Computed values

According to r2SCAN, the recoil ejection of F from the surface of fluorinated monoclinic ZrO2(001), with 7.5 bridging F per nm² (outermost surface F, 2-fold coordinated to Zr, kicked straight out along the normal, lateral cell area 1.07 nm², 0 K) (remark: on a coarse k-mesh that may miss the band edges) has a calculated band gap of the slab (before the kick) of 4.43 eV.

At the r2SCAN level, the recoil ejection of F from the surface of initially bare α-quartz SiO2(0001), closed by siloxane bridges, then modified (added HF: 0.7 per nm²) (outward normal impulse on an outermost fluorine atom bound to 1 surface silicon atom, 1.44 nm² simulation cell at 0 K) (remark: on a coarse k-mesh that may miss the band edges) shows a calculated band gap of the slab (before the kick) of 6.39 eV.

According to r2SCAN, the recoil ejection of S from the surface of bare zinc-blende ZnS(110) (S atom 0.01 Å below the topmost atom, with 3 S-Zn bonds to the surface, recoil along the outward surface normal, 1.22 nm² cell, 0 K) (remark: on a coarse k-mesh that may miss the band edges) has a calculated band gap of the slab (before the kick) of 3.64 eV.

At the r2SCAN level, the recoil ejection of SH from the surface of Ge(100)-(2×1), with one SH and one H on each dimer, and every SH on the same side of the row (1.28 nm² cell, 0 K, initial velocity along the outward normal given to the whole SH unit, which is anchored by 1 S-Ge bond and whose S sits 0.23 Å below the top atom) (remark: on a coarse k-mesh that may miss the band edges) shows a calculated band gap of the slab (before the kick) of 1.40 eV.